Si-N cleavage reaction in the SiN_x wet etch by aqueous HCl (model cluster Si(NH₂)₂F-NHSiH₃), extra explicit H2O: 3, etchant: 1 mol/L, preassociated, mechanism: associative by ωB97M-V/SMD//B3LYP-D4 (remark: this method missed its lab check; the change with temperature is unreliable; probably overstates the barrier, as another protonated group would leave first; ωB97M-V's Si-N barriers are far below those from measured etch rates) → Δ‡G at 80 °C (greatest increase from the reactants or any preceding local minimum, counting those off the path) 113.8 kJ mol⁻¹, log10 of the Eyring rate constant per bond (s⁻¹) at 80 °C and 1 M preassociated etchant -4.0